Calculated properties

| compound | symmetry | system | method | result | experiment |
|---|---|---|---|---|---|
| LaNiO2 | P4/mmm | -2.4% biaxial strain in the (001) plane, other dimensions held | LDA+U | density of states within about 0.2 eV of the Fermi level 0.121 states/eV per atom; spin polarisation near the Fermi level 35.49 %; largest spin moment on one atom 0.834 μB | - |
| BaGa2B2O7 | R32 | - | r2SCAN | mean electron effective mass 0.56 electron masses | - |
| AuNi4Hf | F-43m | - | OFR2 | formation energy -0.46 eV per atom | - |
| ordered GaSb0.5As0.5 | Cm | - | HSE06 | volume 26.1 Å³ per atom | - |
| Zr3Ge | Pm-3m | - | HSE06 | computed band gap 0.00 eV | Zr3Ge (tP32 (Ti3P), P42/n): band gap 0 eV (a metal, no gap) |
| Li4Cs2Br3Cl3 | I222 | - | HISS+SOC | volume 27.5 Å³ per atom | - |
| CdMg4S4Se | I-4m2 | - | HSE06 | mean electron effective mass 0.25 electron masses | - |
| AlMn | Pm-3m | - | LDA | net magnetic moment 0.90 μB per atom | - |
| Al2In4NSb2As3 | Pm | - | PET-OMat-S (machine-learned potential) | longitudinal speed of sound in a polycrystal 4.092 km/s; transverse speed of sound in a polycrystal 2.232 km/s; elastic Debye temperature 247.1 K | - |
| NiNb5 | Cmmm | external pressure of 10 GPa | PET-MAD-S 1.6 (machine-learned potential) | lowest optical phonon at the zone centre (negative if imaginary) 116.2 cm⁻¹ | - |
| Ti2CuAl3 | P3m1 | - | LDA | computed band gap 0.00 eV | - |
| MgS | P3m1 | - | r2SCANh | computed smallest direct gap 4.708 eV | - |